Computed values

Cs3MnCl5 (space group I4/mcm) | r2SCAN+U | E_form: -2.09 eV/atom
CuHf2Pd (space group Amm2) | GGA-PBE | net magnetization: 0.00 μ_B/atom